Calculated properties

1. a-InGaZnO$_{4}$ at a low density of 4.75 g/cm³, O atom (neighbours Ga at 1.83 Å (which has 4 O), Zn at 1.98 Å (4 O), In at 2.18 Å (3 O); 3.72 Å from the defect) at an O vacancy (charge 0; the missing O was bonded to 3 In; nearest metals In at 1.9 Å, In at 2.0 Å, In at 3.0 Å, Zn at 3.3 Å and In at 3.6 Å), 1 eV line broadening, absolute energy scale set by the measured peak of ZnO: r2SCAN with a full core hole (remark: such values missed their lab check; a learned potential made the glass) onset of the O K-edge absorption (where the cross-section reaches 0.25 Mb) 531.32 eV, centroid of the O K-edge absorption (over 528 to 548 eV) 538.31 eV, peak energy of the O K-edge absorption (1st of 3 peaks) 533.9 eV, peak energy of the O K-edge absorption (2nd of 3 peaks) 536.4 eV, peak energy of the O K-edge absorption (3rd of 3 peaks) 542.6 eV